First-principles data

- SiH4 adsorbed on the silicon-terminated (112) face of tetragonal WSi2 already covered with 18.5 tungsten atoms per square nanometer, 1.24 nm² cell: rev-vdW-DF2 (remark: an adsorbed state may be short-lived; it may split as it lands; the layer is metastable) shortest adsorbate-to-substrate Si–W bond distance 2.61 Å, shortest adsorbate-to-substrate H–W bond distance 1.81 Å, longest Si-H bond length in the adsorbate 1.77 Å